First-principles data

2H-aluminum nitride, Ca_Al-Y_Al, charge +1, spin 1, about Cs symmetry, nucleus: N with 3 Al at 1.90 to 1.95 Å and 1 Ca at 2.21 Å, with the most spin, mean of 2 alike by DFT-HSE06 => net p-electron spin within the atom's projector augmented-wave sphere 0.495 electrons
beta-gallium(III) oxide (C2/m), Ca_Ga-Ti_Ga, charge +1, spin 1/2, on the Ga site with 6 O at a mean 2.00 Å and the Ga site with 6 O at a mean 2.00 Å, about C1 symmetry, nucleus: O with 3 Ga at 1.86 to 1.95 Å, 2.76 Å from the atom with the most spin by DFT-HSE06 => net p-electron spin within the atom's projector augmented-wave sphere 0.036 electrons
HfO₂ (hafnia) (Pca2₁), La_Hf-Hᵢ, charge +1, spin 1/2, about C1 symmetry, nucleus: O with 1 O at 2.07 Å, 2 Hf at 2.09 to 2.11 Å and 1 La at 2.30 Å, with the most spin by DFT-HSE06 (remark: a lower, rearranged state exists; the electron may be partly the host's own) => net p-electron spin within the atom's projector augmented-wave sphere 0.456 electrons
alpha-aluminum oxide, Mg_Al-Cuᵢ, charge -1, spin 1/2, about C3 symmetry, nucleus: O with 4 Al at 1.85 to 1.98 Å, 3.39 Å from the atom with the most spin, mean of 3 alike by DFT-HSE06 (remark: this charge is never the stable one) => net p-electron spin within the atom's projector augmented-wave sphere 0.001 electrons